Task: estimate the HSE06 on r²SCAN geometries result for Ti_Si at the perfect screw dislocation in silicon (space group Fd3̄m) (Burgers vector 1/2⟨110⟩, line along ⟨110⟩, core structure: glide set, reconstructed with a double period, one defect per 15.4 Å of line) (remark: the same calculation in r2SCAN missed its lab check).
Answer: dislocation binding energy of the defect with charge 0, positive if attractive 1.33 eV and dislocation binding energy of the defect with charge -1, positive if attractive 1.45 eV

Task: estimate the PBEsol on HSE06 geometries result for the Be_Si-Oᵢ complex in 4H-silicon carbide (4H polytype, charge -1, spin 1/2, on the quasi-cubic site of Si, about Cs symmetry, nucleus: C with 1 O at 1.36 Å and 2 Si at 1.81 Å, with the most spin).
Answer: isotropic ¹³C hyperfine coupling constant 52.7 MHz, axial component b of the carbon-13 hyperfine tensor (A∥ = a + 2b) 59.5 MHz and atomic spin population (Voronoi partitioning) 0.599 electrons

Task: estimate the HSE result for an As vacancy near where Al₂O₃ meets the cation-terminated (001) face of In₀.₅Ga₀.₅As (4.9 Å into the In0.5Ga0.5As from interface 1, the upper cation-terminated (001) face of In0.5Ga0.5As against Al2O3, at a site bonded to 2 Ga + 2 In) (remark: one site in one model; one charge is only metastable; includes a wider rearrangement of the stack; this method missed its lab check; includes rebonding).
Answer: offset ΔQ of the potential energy minima in the configuration coordinate diagram, +1/-1 19.9 amu^½ Å

Q: What does GGA-PBEsol give for the band of the Hf-N stretch of N bonded to two C and Hf (mixed with the rock of CH3 bonded to N; symmetric N-C stretch of CH3 bonded to N; the higher in wavenumber of 2 such; one mode per cell) at the reacting site before the step O-Hf(C5H5)(NMe2)2* → O-HfH(C5H5)(NMe2)* + MeN=CH2 (earlier: HfCp(NMe2)3 binds at O-H and loses NMe2 as HNMe2) on (101) surface of α-cristobalite SiO₂ with 4.9 Q³ silanols/nm² (1.6 nm² cell)?
A: The mean bond length ⟨r⟩ of the stretching bonds is 2.006 angstrom.

Task: estimate the r²SCAN result for Ge segregated at the Σ5 (310)[001] symmetric tilt grain boundary in fcc Ir (one solute atom per 0.94 nm²) (remark: not checked against measurements).
Answer: segregation energy to the free surface, referenced to a substitutional solute in bulk Ir, most favourable site on either fracture surface (negative favours segregation) -2.67 eV

Task: estimate the HISS result for Hᵢ in copper(I) oxide (space group Pn3̄m) (net spin 0 μB at charge +1 and 1 μB at charge 0, in a metastable form at charge 0) (remark: one vibration describes it poorly; from an extrapolated curve; such values missed their lab check).
Answer: Huang–Rhys S of the final charge state 0 after a vertical transition at the geometry of charge state +1 70

Q: What does r²SCAN+rVV10 give for the etch step (*Ge)3GeH + CF3(g) → (*Ge)3Ge• + CHF3(g) (CF3• taking H) on Ge(111) with a monolayer of H (one on each outermost Ge atom) (1.25 nm² cell)?
A: The post-reaction outward dipole of the simulation cell minus that of the pre-reaction surface (any gas-phase product excluded) is -0.03 e Å.

Q: What does RPBE-D3//r²SCAN+rVV10 give for aniline adsorbed on hydroxylated α-Al2O3(1-102), with 4.1 terminal OH and 4.1 bridging OH per nm² (coverage 0.82 per nm², intact) (remark: not checked against measurements)?
A: The adsorption energy (negative if bound) is -1.87 eV.

Q: What does PBEsol ΔSCF on r²SCAN geometries give for a Ti atom (bonded to 2 O at 2.01 to 2.12 Å, 3 N at 2.07 to 2.16 Å and 1 Al at 2.88 Å; bonded to the added Al; in the electrode's outer plane that the polarization points towards) at Al on Zr's site (2.8 Å into the orthorhombic Hf0.5Zr0.5O2 from the electrode's outer plane that the polarization points towards) in a stack of TiN(111)/orthorhombic Hf₀.₅Zr₀.₅O₂/TiN(111) stack (remark: atoms' shifts narrowly missed their lab check; one small model of the interface; the stack's own moments are left out)?
A: The XPS binding-energy shift of Ti 2p from the same atom's defect-free value is 0.18 eV, the initial-state term of ΔE_B(Ti 2p) relative to the same atom in the defect-free model is 0.24 eV and the final-state contribution to the Ti 2p core-level shift relative to the same atom without the defect is -0.06 eV.

Q: What does RPBE//rev-vdW-DF2 give for adsorbed PH₂ on Rh(100) (remark: the same calculation in rev-vdW-DF2 missed its lab check)?
A: The ΔE_f [PH₃(g)/H₂(g) reference] is -1.56 eV.

Q: What does PBEsol (partly with r²SCAN force constants) + T-matrix and Boltzmann transport give for C_Se in zinc selenide (charge -2, no free-carrier scattering, 1e20 defects/cm³) (remark: the same calculation in r2SCAN missed its lab check on dopants that give free carriers; the defect's scattering is probably a little low)?
A: The mean defect scattering rate of 0.5 THz phonons is 0.050 ns⁻¹, the mean defect scattering rate of 1 THz phonons is 0.86 ns⁻¹, the mean defect scattering rate of 1.5 THz phonons is 8.3 ns⁻¹, the mean defect scattering rate of 2 THz phonons is 64 ns⁻¹ and the mean defect scattering rate of 3 THz phonons is 140 ns⁻¹.

Q: What does HSE06 (partly with r²SCAN force constants) + T-matrix and Boltzmann transport give for Co_Ga in gallium nitride (charge +2, no free-carrier scattering, 1e20 defects/cm³) (remark: the same calculation in r2SCAN missed its lab check on dopants that give free carriers; the defect's scattering is probably a little low; the change in the bonds probably reaches beyond the atoms calculated; from a small supercell, whose images affect the defect strongly)?
A: The average phonon-defect relaxation rate 1/τ at 1 THz, force-constant change only is 0.0091 ns⁻¹, the average phonon-defect relaxation rate 1/τ at 1.5 THz, force-constant change only is 0.059 ns⁻¹, the average phonon-defect relaxation rate 1/τ at 2 THz, force-constant change only is 0.24 ns⁻¹, the average phonon-defect relaxation rate 1/τ at 3 THz, force-constant change only is 2.0 ns⁻¹, the average phonon-defect relaxation rate 1/τ at 4 THz, force-constant change only is 11 ns⁻¹ and the average phonon-defect relaxation rate 1/τ at 6 THz, force-constant change only is 52 ns⁻¹.

Task: estimate the RPBE ΔSCF on r²SCAN+rVV10 geometries result for a C atom (in a molecule with no bond to the surface; bonded to 2 H and 2 C; one of 4 alike) of intact adsorbed HexSH on Ru(0001), with a full layer of H in fcc hollows (coverage 0.99 per nm²) (remark: its lab check passed, but had no case like this; the hole is probably overscreened in this small cell).
Answer: C 1s binding energy (referenced to the Fermi level, calibrated to one measured line) 284.31 eV

Task: estimate the transition-state theory with Eckart tunneling on PW6B95-D3(BJ)//ωB97X-D3(BJ) result for the gas-phase protolysis SiH(N(CH3)2)3 + CH3SH → SiH(N(CH3)2)2(SCH3) + HN(CH3)2 (remark: the same calculation in ωB97M-V missed its lab check on rates; part of the path wasn't followed, so the barrier may be higher).
Answer: decadic logarithm of the reaction rate constant in cm³ per molecule per second at 100 °C in the high-pressure limit -25.3, decadic logarithm of the reaction rate constant in cm³ per molecule per second at 200 °C in the high-pressure limit -23.2, decadic logarithm of the reaction rate constant in cm³ per molecule per second at 300 °C in the high-pressure limit -21.8 and decadic logarithm of the reaction rate constant in cm³ per molecule per second at 400 °C in the high-pressure limit -20.8

Task: estimate the r²SCAN on HSE06 geometries result for N on O's site next to interstitial Li in monoclinic HfO2 (space group P21/c) (charge -1, spin 1/2, on the O site with 4 Hf at a mean 2.20 Å, about C1 symmetry, nucleus: Hf with 7 O at 2.11 to 2.26 Å and 1 Li at 2.80 Å, with the most spin) (remark: this charge is never the stable one).
Answer: atomic spin population (Voronoi partitioning) 0.216 electrons

Q: What does r²SCAN give for Be_Ti in TiAlN₂ (space group I4₁/amd) (an ordered alloy)?
A: The QTAIM atomic charge q(Be) is 1.75 e, the μ(Be) is 0 μB, the Ω_rel is -3.5 Å3 and the shortest Be-N interatomic distance is 1.81 angstrom.

Q: What does r²SCAN give for V_P near the interface of Al₂O₃ with the In-terminated (001) face of InP (2.0 Å into the InP from interface 1, the upper cation-terminated (001) face of InP against Al2O3, at a site bonded to 4 In, Fermi level at the VBM of InP, against black P) (remark: one site in one model; includes a wider rearrangement of the stack; a charge may be bound only by the small cell; not checked against measurements)?
A: The formation energy, charge state 0 is 1.90 eV.

Task: estimate the rev-vdW-DF2 result for Hf(CH2)(CH3) adsorbed on Si-terminated HfSi(210) (axes b < c < a).
Answer: shortest Hf–Si bond length between adsorbate and surface 2.55 angstrom, d_min(Hf_ads-Hf_surf) 3.03 angstrom, shortest C–Hf bond length between adsorbate and surface 2.42 angstrom, length of the longest Hf-C bond within the adsorbed species 2.23 angstrom and length of the longest C-H bond within the adsorbed species 1.12 angstrom

Q: What does rev-vdW-DF2 give for the reaction AlH2(iPr-amd)* → AlH(iPr-amd)* + H* on Al-terminated Ni2Al3(10-11) (iPr-amd: N,N'-diisopropylacetamidinate) (remark: this method missed its lab check)?
A: The activation energy (E_a) relative to the adsorbed reactant state is 0.47 eV and the transition-state energy relative to the gas-phase reactant is -1.66 eV.

Q: What does RPBE on r²SCAN geometries give for vacancy-mediated Mn diffusion in osmium (space group P6₃/mmc) (on Os's site, paired with a vacancy of Os) (remark: not checked against measurements)?
A: The E_m in the (001) plane is 2.71 eV, the upper bound on the 3D migration barrier is 2.83 eV, the energy of the highest solute–vacancy exchange transition state above the lowest-energy solute–vacancy pair is 1.51 eV and the impurity–vacancy binding energy (positive if attractive) is -0.03 eV.

Task: estimate the PBEsol on HSE06 geometries result for Ni_Si in disilicon dinitride oxide (space group Cmc2₁) (charge 0, spin 2, about C1 symmetry, nucleus: Si with 1 O at 1.61 Å and 3 N at 1.71 to 1.76 Å, 3.1 Å from the atom with the most spin).
Answer: atomic spin population (Voronoi partitioning) 0.011 electrons

Q: What does rev-vdW-DF2 give for the dissociation of adsorbed Si₃H₈ into adsorbed SiH₃SiH₂SiH₂ and H on Cl-covered, Si-terminated tetragonal MoSi₂(112) (8.1 Cl nm⁻²) (1.24 nm² cell) (remark: this method missed its lab check on clean surfaces' barriers; the layer has a lower arrangement that the search missed; the surface itself rearranges; the layer rearranges into a higher form than its reference, and a lower one may exist; may include a further rebuilding of the surface; it binds differently on the clean surface)?
A: The transition-state destabilisation relative to the clean surface, both energies referenced to the gas (positive = less stable) is 1.35 eV.

Q: What does G0W0@ωB97X-D3(BJ)//ωB97X-D3(BJ) give for gaseous SnCl3(NSi2H6) (name: trichloro(disilylamido)tin)?
A: The binding energy of occupied level 1 counted down from the HOMO, degenerate levels counted once is 10.5 eV.

Q: What does r²SCAN on HSE06 geometries give for the Li_Mg-N_O complex in magnesium oxide (charge +1, spin 1/2, about C1 symmetry, nucleus: O with 6 Mg at 2.09 to 2.16 Å, 2.77 Å from the atom with the most spin) (remark: this charge is never the stable one; in a test radical the isotropic part was over 25% off the all-electron value)?
A: The a_iso(¹⁷O) is -3.43 MHz and the ¹⁷O dipolar hyperfine coupling T (A∥ = a_iso + 2T) is -3.95 MHz.